Computed values

Formula & Space group & Case & Functional & Remark & Result \\
\hline
TiIrCoIn & F-43m & - & DFT-HSE06 & - & magnetic moment per atom 0.25 μB per atom \\
IrMo$_{2}$Ni & P4/mmm & - & DFT (LDA) & - & atomic volume 13.4 A^3/atom \\
CdKP & P$\bar{6}$m2 & - & DFT-r2SCAN & - & calculated minimum direct energy gap 0.671 eV \\
Sn2GePb5 & Pm & - & DFT-HSE06 & - & atomic volume 37.6 A^3/atom \\
Se$_{2}$TeY$_{2}$ & Immm & - & DFT (LDA) & - & atomic volume 29.6 A^3/atom \\
MgCdO2 & Pmmn & - & HSE06+BSE & - & refractive index n at 589 nm with electron-hole interaction 2.233 \\
MnTe$_{4}$Ti & P$\bar{3}$m1 & - & HISS & - & magnetic moment per atom 0.52 μB per atom \\
ordered Mg$_{0.75}$Zn$_{0.25}$O & Pm & - & DD-r2SCANH & - & calculated band gap E$_{g}$ 5.86 eV \\
B$_{4}$Cr & Immm & +1.6% biaxial strain in the (001) plane & PET-OMAD-S (machine-learned potential) & without LO-TO splitting & highest phonon wavenumber at q = 0 (without LO–TO splitting) 921 1/cm \\
CuN$_{4}$Zr$_{3}$ & I4/mmm & - & MACE-MPA-0 (machine-learned potential) & - & bulk elastic modulus 179 GPa \\
CoN$_{2}$Si & P6$_{3}$/mmc & - & MACE-MPA-0 (machine-learned potential) & - & bulk elastic modulus 218 GPa \\
C$_{2}$NiSc & P4/nmm & - & optB88-vdW & - & atomic volume 10.3 A^3/atom \\
YLiO2 & R-3m & - & HSE06+BSE & - & binding energy of the lowest Q = 0 exciton 0.694 eV; spectral position of the lowest-energy bright exciton 4.293 eV; photon energy at which the absorption coefficient reaches 10 μm⁻¹ 4.123 eV; reflectance R at λ = 589 nm 10.25 %; refractive index at 589 nm 1.942 \\
Sr2AuAs & R-3m & - & DFT-PBEsol & - & lowest q = 0 optical phonon frequency ν$_{opt}$ (minus sign if imaginary) 62.44 1/cm \\
Ca$_{2}$KO$_{5}$Ta & Immm & - & DFT-HSE06 & - & m$_{e}$* 1.13 m0 \\
CaLuZn$_{4}$ & F$\bar{4}$3m & - & DFT-PBEsol & - & resistivity ρ at 300 K 18.4 μΩ cm \\